Simulation summary

| Formula | Space group | System | Theory | Remark | Result |
|---|---|---|---|---|---|
| tetragonal Rh$_{2}$CaGeP | I4mm, tetragonal | (100) facet, 8.0-Å-thick slab | MS0 | doubtful: it includes the strain energy of another functional's geometry | surface energy 1.44 J/m² |
| Ti2CrIr | P4/mmm | - | DFT (r2SCAN) | - | density of states within about 0.4 eV of the Fermi level 0.798 states/eV per atom |
| tetragonal ZnCa$_{4}$O$_{5}$ | I4, tetragonal | - | r²SCAN+rVV10 | - | theoretical smallest direct gap 3.979 eV |
| trigonal PbCs$_{2}$F$_{6}$ | P-3m1, trigonal | - | DFT (PBEsol) | - | lowest optical phonon at the zone centre (negative if imaginary) 51.31 cm⁻¹ |
| Zr2MgTi5Ru4 | I4mm | close pair | PET-OMat-S (machine-learned potential) | - | interaction energy of the pair (negative for attraction) 0.377 eV |
| MgSbSe2I | C2/m | (100) surface, 13.2 Å film | DFT (r2SCAN) | - | theoretical smallest direct gap 1.230 eV |
| Cs2MoOCl5 | I4mm | - | MACE-MPA-0 (machine-learned potential) | - | bulk modulus 8 GPa |
| Y2PTe | P63/mmc | (11-20) surface, 8.1 Å film | DFT (r2SCAN) | - | mean distance to the nearest neighbour 2.798 Å; distance between the film's outermost nuclei 6.718 Å; shortest distance between two atoms 2.699 Å |